We ran HSE06+BSE on TiAs2O6F2 (P-3m1) and found that its binding energy of the lowest direct exciton is 1.233 eV, its energy of the lowest bright exciton is 3.684 eV and its refractive index at 589 nm with excitons is 1.919.
We ran G0W0+BSE on monoclinic Cl2 Hg1 O2 Sr2 (No. 12) and found that its binding energy of the lowest direct exciton is 1.423 eV, its energy of the lowest bright exciton is 4.881 eV and its refractive index at 589 nm with excitons is 1.962.
We ran HSE06+BSE on monoclinic Ge1 Hf1 O8 Ti2 (No. 12) and found that its binding energy of the lowest direct exciton is 0.418 eV and its refractive index at 589 nm with excitons is 2.381.
We ran evGW0+BSE on cubic Hg1 Rb2 Se1 (No. 225) and found that its binding energy of the lowest direct exciton is 0.351 eV, its energy of the lowest bright exciton is 2.849 eV and its refractive index at 589 nm with excitons is 2.900.
When tetragonal titanium orthosilicate (No. 141) is calculated with G0W0+BSE, the binding energy of the lowest direct exciton is 0.464 eV, the energy of the lowest bright exciton is 4.590 eV and the refractive index at 589 nm with excitons is 2.290.
When K2SeSO5 (P1) is calculated with G0W0+BSE, the binding energy of the lowest direct exciton is 2.523 eV, the energy of the lowest bright exciton is 5.078 eV and the refractive index at 589 nm with excitons is 1.585.
When orthorhombic strontium carbonate (No. 44) is calculated with HSE06+BSE, the binding energy of the lowest direct exciton is 2.824 eV, the energy of the lowest bright exciton is 5.894 eV and the refractive index at 589 nm with excitons is 1.730. In experiments on SrCO3 (Pnma), the refractive index is 1.61 (at 589 nm).
When Ca2SnF8 (C2/m) (+1.5% shear strain between [010] and [001]) is calculated with HSE06+BSE, the binding energy of the lowest direct exciton is 1.656 eV, the energy of the lowest bright exciton is 5.562 eV and the refractive index at 589 nm with excitons is 1.533.
We ran HSE06+BSE on scheelite LuNbO4 (I41/a) (+1% biaxial strain in the (001) plane) (remark: doubtful) and found that its binding energy of the lowest direct exciton is 0.808 eV, its energy of the lowest bright exciton is 4.905 eV and its refractive index at 589 nm with excitons is 2.241.
We ran HSE06+BSE on tetragonal ordered Hf0.5Ti0.5O2 (No. 141) and found that its binding energy of the lowest direct exciton is 0.631 eV and its refractive index at 589 nm with excitons is 2.171. Experiment gives Hf0.5Ti0.5O2 (orthorhombic, Pbcn) a refractive index of 2.08 (film, at 550 nm, as deposited, XPS Hf:Ti 0.48:0.52).
We ran HSE06+BSE on hexagonal Ba1 Br1 H1 O1 (No. 186) (fixed SrHOBr cell) and found that its binding energy of the lowest direct exciton is 0.825 eV and its refractive index at 589 nm with excitons is 1.946.
We ran HSE06+BSE on trigonal F6 In1 Na1 Sn1 (No. 149) ((0001) in-plane biaxial strain of +1%) and found that its binding energy of the lowest direct exciton is 1.120 eV, its energy of the lowest bright exciton is 3.510 eV and its refractive index at 589 nm with excitons is 1.786.